Ir4Pt2NiRhAl4 (space group I4mm) / HSE / volume 14 Å³/atom